At the r2SCAN level, NaLuO2 [C2] shows a formation energy of -3.0 eV/atom.

At the PBEsol level, Ba₄Pd₁₁Cd₂H₂ [No. 12] shows a formation energy of -0.5 eV/atom.

At the r2SCAN level, MgCoSi [P4/nmm] shows a formation energy of -0.3 eV/atom.

At the PBE level, LaFeSi [No. 129] (non-spin-polarized) shows a formation energy of -0.6 eV/atom.

According to r2SCAN, La₉Ru₄In₅ [No. 139] has a formation energy of -0.5 eV/atom.

At the r2SCAN level, Nb2TcRhAs2 [Pmn21] shows a formation energy of -0.6 eV/atom.

According to r²SCAN+rVV10, NiPdO₄ [No. 43] has a formation energy of -0.7 eV/atom.

At the r2SCAN level, hexagonal YGaO3 [P63cm] shows a formation energy of -3.0 eV/atom.

According to r2SCAN, Er₂NiTe₂ [No. 115] has a formation energy of -1.1 eV/atom.

According to HSE06, YTaON2 [Cc] has a formation energy of -2.1 eV/atom.

According to r2SCAN, Rb₂Na₃AlO₄ [No. 5] has a formation energy of -1.9 eV/atom.

At the r²SCAN+D4 level, AgCuI2 [P4/nmm] shows a formation energy of -0.2 eV/atom.

At the r2SCAN level, KCuSc₂S₄ [No. 11] shows a formation energy of -1.7 eV/atom.

At the r2SCAN level, double perovskite Ba₂YSbO₆ [No. 225] shows a formation energy of -3.0 eV/atom.

According to r²SCAN+rVV10, K₂ZnH₄ [No. 11] has a formation energy of -0.3 eV/atom.

Experimentally, Na4V2O7 (hexagonal) has a formation enthalpy of -2919 kJ/mol (298 K). According to r2SCAN, Na₄V₂O₇ [No. 5] has a formation energy of -2.4 eV/atom.

At the r2SCAN level, Na₃TbCl₆ [No. 29] shows a formation energy of -2.3 eV/atom.

At the r²SCAN+U+rVV10 level, CrOF [No. 59] shows a formation energy of -2.6 eV/atom.

At the r²SCAN+rVV10 level, L12 VRh₃ shows a formation energy of -0.4 eV/atom.

At the r2SCAN level, BaNi12Be6 [R-3m] shows a formation energy of -0.1 eV/atom.

According to vdW-DF-cx, Cd(BF₄)I [No. 5] has a formation energy of -2.2 eV/atom.

According to r2SCAN, alpha-Na₃PS₄ has a formation energy of -1.1 eV/atom.

At the r2SCAN level, NaBaSb [No. 189] shows a formation energy of -1.1 eV/atom.

At the r²SCAN+rVV10 level, NaBaH3 [Pm-3m] shows a formation energy of -0.5 eV/atom.

According to r2SCAN, K2H2TeO5 [P-1] has a formation energy of -1.4 eV/atom.

At the r²SCAN+rVV10 level, NiAs-type NiPo shows a formation energy of 0.0 eV/atom.

At the r2SCAN level, ZrRu₃C [No. 221] shows a formation energy of -0.4 eV/atom.

According to r²SCAN+rVV10, TlHg₂TaO₆ [No. 148] has a formation energy of -1.4 eV/atom.

At the r²SCAN+rVV10 level, ScOF [No. 166] shows a formation energy of -4.1 eV/atom.

At the r²SCAN+rVV10 level, CaIn2S4 [P-3m1] shows a formation energy of -1.2 eV/atom.

At the r2SCAN level, K₂PaF₇ [No. 15] shows a formation energy of -3.8 eV/atom.

At the r²SCAN+rVV10 level, KCoO₂ [No. 166] shows a formation energy of -1.5 eV/atom.